Computed values

When the 180° domain wall parallel to (112̄0) in AlN (wurtzite, P6_3mc) (armchair IDB) is calculated with r2SCAN+rVV10, the average bond length of Al in the domain interior is 1.889 Å, the mean Al bond length at the domain wall is 1.882 Å and the ⟨d(Al)⟩, saddle point of wall motion is 1.878 Å.